{"compound": "LaSeBr", "space_group": "P2_1/c", "system": "temperature: 300", "method": "Boltzmann equation in PET-OMat, on a structure that the potential relaxed and DFT didn't", "coherence (tunnelling) conductivity normalised to total κL at 300 K (BTE, MLIP force constants) [%]": 16.00, "MLIP-BTE ratio of four-phonon to total scattering for heat-conducting modes at T = 300 K [%]": 13.0, "phonon mean free path at which the normalized cumulative κL reaches 0.5 (BTE with an MLFF, T = 300 K) [nm]": 5.9, "300 K lattice thermal conductivity (LTC) along a from the Peierls–Boltzmann equation using a machine-learned potential [W/m-K]": 0.69, "κph,b (300 K, MLIP + BTE) [W/m-K]": 0.97, "lattice contribution to the c-axis thermal conductivity at 300 K from Boltzmann transport theory with a machine learning potential (MLP) [W/m-K]": 1.32}
{"compound": "CuMgInTe3", "space_group": "C222_1", "system": "temperature: 300", "method": "Boltzmann equation in PET-MAD, on a structure that the potential relaxed and DFT didn't", "coherence (tunnelling) conductivity normalised to total κL at 300 K (BTE, MLIP force constants) [%]": 1.18, "MLIP-BTE ratio of four-phonon to total scattering for heat-conducting modes at T = 300 K [%]": 16.4, "phonon mean free path at which the normalized cumulative κL reaches 0.5 (BTE with an MLFF, T = 300 K) [nm]": 195.9, "300 K lattice thermal conductivity (LTC) along a from the Peierls–Boltzmann equation using a machine-learned potential [W/m-K]": 6.29, "κph,b (300 K, MLIP + BTE) [W/m-K]": 8.78, "lattice contribution to the c-axis thermal conductivity at 300 K from Boltzmann transport theory with a machine learning potential (MLP) [W/m-K]": 8.59}
{"compound": "Ag2CdSiTe4", "space_group": "I-42m", "system": "temperature: 300", "method": "Boltzmann equation in PET-MAD, on a structure that the potential relaxed and DFT didn't", "coherence (tunnelling) conductivity normalised to total κL at 300 K (BTE, MLIP force constants) [%]": 6.15, "MLIP-BTE ratio of four-phonon to total scattering for heat-conducting modes at T = 300 K [%]": 20.5, "phonon mean free path at which the normalized cumulative κL reaches 0.5 (BTE with an MLFF, T = 300 K) [nm]": 70.4, "300 K lattice thermal conductivity (LTC) along a from the Peierls–Boltzmann equation using a machine-learned potential [W/m-K]": 1.37, "κph,b (300 K, MLIP + BTE) [W/m-K]": 1.37, "lattice contribution to the c-axis thermal conductivity at 300 K from Boltzmann transport theory with a machine learning potential (MLP) [W/m-K]": 1.33}
{"compound": "orthorhombic GeS", "space_group": "Pnma", "system": "temperature: 300", "experimental value": "thermal conductivity 2 W/(m K) (single crystal, 298 K, approximate)", "method": "Boltzmann equation in PET-OMAD, on a structure that the potential relaxed and DFT didn't", "coherence (tunnelling) conductivity normalised to total κL at 300 K (BTE, MLIP force constants) [%]": 4.00, "MLIP-BTE ratio of four-phonon to total scattering for heat-conducting modes at T = 300 K [%]": 11.0, "phonon mean free path at which the normalized cumulative κL reaches 0.5 (BTE with an MLFF, T = 300 K) [nm]": 12.4, "300 K lattice thermal conductivity (LTC) along a from the Peierls–Boltzmann equation using a machine-learned potential [W/m-K]": 1.48, "κph,b (300 K, MLIP + BTE) [W/m-K]": 5.71, "lattice contribution to the c-axis thermal conductivity at 300 K from Boltzmann transport theory with a machine learning potential (MLP) [W/m-K]": 2.17}
{"compound": "LuInO3", "space_group": "P63cm", "system": "temperature: 300", "method": "Boltzmann equation in PET-MAD, on a structure that the potential relaxed and DFT didn't", "coherence (tunnelling) conductivity normalised to total κL at 300 K (BTE, MLIP force constants) [%]": 5.00, "MLIP-BTE ratio of four-phonon to total scattering for heat-conducting modes at T = 300 K [%]": 4.0, "phonon mean free path at which the normalized cumulative κL reaches 0.5 (BTE with an MLFF, T = 300 K) [nm]": 62.2, "300 K lattice thermal conductivity (LTC) along a from the Peierls–Boltzmann equation using a machine-learned potential [W/m-K]": 7.51, "κph,b (300 K, MLIP + BTE) [W/m-K]": 7.51, "lattice contribution to the c-axis thermal conductivity at 300 K from Boltzmann transport theory with a machine learning potential (MLP) [W/m-K]": 10.22}
{"compound": "lead titanate", "space_group": "P4mm", "system": "temperature: 300", "experimental value": "thermal conductivity 2 W/(m K) (single crystal)", "method": "Boltzmann equation in PET-OMat, on a structure that the potential relaxed and DFT didn't", "coherence (tunnelling) conductivity normalised to total κL at 300 K (BTE, MLIP force constants) [%]": 13.09, "MLIP-BTE ratio of four-phonon to total scattering for heat-conducting modes at T = 300 K [%]": 16.6, "phonon mean free path at which the normalized cumulative κL reaches 0.5 (BTE with an MLFF, T = 300 K) [nm]": 12.2, "300 K lattice thermal conductivity (LTC) along a from the Peierls–Boltzmann equation using a machine-learned potential [W/m-K]": 5.18, "κph,b (300 K, MLIP + BTE) [W/m-K]": 5.18, "lattice contribution to the c-axis thermal conductivity at 300 K from Boltzmann transport theory with a machine learning potential (MLP) [W/m-K]": 2.19}
{"compound": "indium tellurate", "space_group": "P4_2/mnm", "system": "temperature: 300", "method": "Boltzmann equation in PET-MAD, on a structure that the potential relaxed and DFT didn't", "coherence (tunnelling) conductivity normalised to total κL at 300 K (BTE, MLIP force constants) [%]": 2.23, "MLIP-BTE ratio of four-phonon to total scattering for heat-conducting modes at T = 300 K [%]": 6.7, "phonon mean free path at which the normalized cumulative κL reaches 0.5 (BTE with an MLFF, T = 300 K) [nm]": 47.2, "300 K lattice thermal conductivity (LTC) along a from the Peierls–Boltzmann equation using a machine-learned potential [W/m-K]": 18.09, "κph,b (300 K, MLIP + BTE) [W/m-K]": 18.09, "lattice contribution to the c-axis thermal conductivity at 300 K from Boltzmann transport theory with a machine learning potential (MLP) [W/m-K]": 13.78}
{"compound": "ordered AgIn0.5Ga0.5Se2", "space_group": "I-4", "system": "temperature: 300", "method": "Boltzmann equation in PET-OMAD, on a structure that the potential relaxed and DFT didn't", "coherence (tunnelling) conductivity normalised to total κL at 300 K (BTE, MLIP force constants) [%]": 11.36, "MLIP-BTE ratio of four-phonon to total scattering for heat-conducting modes at T = 300 K [%]": 34.6, "phonon mean free path at which the normalized cumulative κL reaches 0.5 (BTE with an MLFF, T = 300 K) [nm]": 33.4, "300 K lattice thermal conductivity (LTC) along a from the Peierls–Boltzmann equation using a machine-learned potential [W/m-K]": 0.98, "κph,b (300 K, MLIP + BTE) [W/m-K]": 0.98, "lattice contribution to the c-axis thermal conductivity at 300 K from Boltzmann transport theory with a machine learning potential (MLP) [W/m-K]": 0.87}
{"compound": "stannite-type Cu2CdSiTe4", "system": "temperature: 300", "method": "Boltzmann equation in PET-MAD, on a structure that the potential relaxed and DFT didn't", "coherence (tunnelling) conductivity normalised to total κL at 300 K (BTE, MLIP force constants) [%]": 1.54, "MLIP-BTE ratio of four-phonon to total scattering for heat-conducting modes at T = 300 K [%]": 16.4, "phonon mean free path at which the normalized cumulative κL reaches 0.5 (BTE with an MLFF, T = 300 K) [nm]": 124.4, "300 K lattice thermal conductivity (LTC) along a from the Peierls–Boltzmann equation using a machine-learned potential [W/m-K]": 5.53, "κph,b (300 K, MLIP + BTE) [W/m-K]": 5.53, "lattice contribution to the c-axis thermal conductivity at 300 K from Boltzmann transport theory with a machine learning potential (MLP) [W/m-K]": 4.95}
{"compound": "alpha-magnesium orthosilicate", "system": "temperature: 300, grain: 20", "experimental value": "thermal conductivity 3.3 W/(m K) (forsterite, ceramic), thermal conductivity 5.573 W/(m K) (forsterite)", "method": "Boltzmann equation in PET-MAD, on a structure that the potential relaxed and DFT didn't", "coherence (tunnelling) conductivity normalised to total κL at 300 K (BTE, MLIP force constants) [%]": 5.16, "MLIP-BTE ratio of four-phonon to total scattering for heat-conducting modes at T = 300 K [%]": 4.9, "phonon mean free path at which the normalized cumulative κL reaches 0.5 (BTE with an MLFF, T = 300 K) [nm]": 26.1, "300 K lattice thermal conductivity (LTC) along a from the Peierls–Boltzmann equation using a machine-learned potential [W/m-K]": 5.84, "κph,b (300 K, MLIP + BTE) [W/m-K]": 11.07, "lattice contribution to the c-axis thermal conductivity at 300 K from Boltzmann transport theory with a machine learning potential (MLP) [W/m-K]": 12.79}
{"compound": "HgZn2SeS2", "space_group": "Cmc21", "system": "temperature: 300", "method": "Boltzmann equation in PET-MAD, on a structure that the potential relaxed and DFT didn't", "coherence (tunnelling) conductivity normalised to total κL at 300 K (BTE, MLIP force constants) [%]": 6.76, "MLIP-BTE ratio of four-phonon to total scattering for heat-conducting modes at T = 300 K [%]": 19.1, "phonon mean free path at which the normalized cumulative κL reaches 0.5 (BTE with an MLFF, T = 300 K) [nm]": 18.9, "300 K lattice thermal conductivity (LTC) along a from the Peierls–Boltzmann equation using a machine-learned potential [W/m-K]": 1.01, "κph,b (300 K, MLIP + BTE) [W/m-K]": 1.76, "lattice contribution to the c-axis thermal conductivity at 300 K from Boltzmann transport theory with a machine learning potential (MLP) [W/m-K]": 1.83}
{"compound": "ordered CdGeAs0.5P1.5", "space_group": "C2", "system": "temperature: 300", "method": "Boltzmann equation in PET-MAD, on a structure that the potential relaxed and DFT didn't", "coherence (tunnelling) conductivity normalised to total κL at 300 K (BTE, MLIP force constants) [%]": 0.51, "MLIP-BTE ratio of four-phonon to total scattering for heat-conducting modes at T = 300 K [%]": 9.5, "phonon mean free path at which the normalized cumulative κL reaches 0.5 (BTE with an MLFF, T = 300 K) [nm]": 263.3, "300 K lattice thermal conductivity (LTC) along a from the Peierls–Boltzmann equation using a machine-learned potential [W/m-K]": 10.08, "κph,b (300 K, MLIP + BTE) [W/m-K]": 9.87, "lattice contribution to the c-axis thermal conductivity at 300 K from Boltzmann transport theory with a machine learning potential (MLP) [W/m-K]": 10.52}